Simulation summary

LDA gives B2 CoTi (remark: doubtful) an average volume per atom of 12.2 Å³/atom.